First-principles data

Calculations on IrCoNiSi6 in I4mm, no. 107 (pressure: 12 GPa) with DFT (PBE) yield an a of 3.764 Å, a lattice parameter c of 16.56 Å, a theoretical density of 6.769 g/cm³, a mean nearest-neighbor separation of 2.301 Å, a distance from iridium to the closest atom in its first coordination shell of 2.408 Å and a largest Ir–ligand distance in the first coordination shell of 2.437 Å.
With DFT (PBEsol), we obtain for Hf3ZrO8 in Amm2, no. 38 ([100] axis strained uniaxially by +1.6%) an a of 3.630 Å, a b lattice parameter of 7.076 Å, a lattice parameter c of 10.28 Å, a theoretical density of 9.491 g/cm³, a mean nearest-neighbor separation of 2.073 Å and a distance from zirconium to the closest atom in its first coordination shell of 2.062 Å.
With DFT (PBE), we obtain for HfTi2N3 in Immm, no. 71 ([100] axis strained uniaxially by +1.2%) an a of 3.125 Å, a b lattice parameter of 4.351 Å, a lattice parameter c of 9.224 Å, a theoretical density of 8.374 g/cm³, a mean nearest-neighbor separation of 2.155 Å and a distance from titanium to the closest atom in its first coordination shell of 2.144 Å.
Calculations on AgGaSeTe in Cm (-1.6% uniaxial strain along [001]) with DFT (r2SCAN) yield an a of 11.83 Å, a b lattice parameter of 3.973 Å, a lattice parameter c of 4.143 Å, a theoretical density of 6.853 g/cm³, a mean nearest-neighbor separation of 2.630 Å and a distance from tellurium to the closest atom in its first coordination shell of 2.781 Å.